DFT results

Compound & Functional & Volumetric mass density [g cm⁻³] & Signed distance to the hull of all other phases (positive above) [meV atom⁻¹] & E$_{coh}$ per atom [eV/atom] & Density of states at the Fermi level [per eV per atom] \\
\hline
post-perovskite CaIrO$_{3}$ & DFT-r2SCAN & 8.24 & -2 & 5.43 & 0.25 \\